DFT results

Task: estimate the DD-PBE0 on HSE06 geometries result for Sc on Ga's site next to interstitial F in wurtzite GaN in P63mc (charge 0, spin 1/2, about Cs symmetry, nucleus: Ga with 4 N at 1.94 to 1.95 Å, 4.15 Å from the atom with the most spin, mean of 2 alike) (remark: this charge is never the stable one; the isotropic part lacks core polarization).
Answer: gallium-69 contact hyperfine constant -2.58 MHz and dipolar hyperfine coupling T(⁶⁹Ga) (A∥ = A_iso + 2T) 1.76 MHz